Q: What does LDA give for Hf4N4SO in Cmmm, no. 65 (remark: doubtful: the cell and its end members may not have kept one structure)?
A: The alloy formation enthalpy from the I4/mmm parent compounds Hf2N2O and Hf2N2S is 65.58 meV per atom.